First-principles data

Within RPBE ΔSCF on r²SCAN+rVV10 geometries, a surface Ta atom (bonded to 3 N, and to Cl and Hf of the adsorbate; level with the adsorbate-free surface's top heavy atom; one of 2 alike) beside reacted HfCl4 (split into Cl2Hf (on Ta) and 2 × Cl (on Ta)) on bare θ-TaN(0001), ending in Ta (adsorbate coverage of 1.12 per nm²) (remark: its lab check passed, but had no case like this; the surface is metastable, as it has a lower form; its calibration, in a metal, may not carry over; other products may be lower) is found to have a Ta 4f7/2 core-level binding energy relative to EF (calibrated against one experimental peak) of 22.41 eV.

Within RPBE ΔSCF on r²SCAN+rVV10 geometries, a surface Ta atom (bonded to 10 Ta, and to 2 C of the adsorbate; 0.1 Å above the adsorbate-free surface's top heavy atom) beside reacted GaMe3 (split into CH3Ga (on Ta) and 2 × CH3 (on Ta)) on pristine tantalum (110) substrate (adsorbate coverage of 0.81 per nm²) (remark: its lab check passed, but had no case like this; other products may be lower) is found to have a Ta 4f7/2 core-level binding energy relative to EF (calibrated against one experimental peak) of 22.09 eV and a ΔBE(Ta 4f7/2) vs. the substrate peak of 0.53 eV.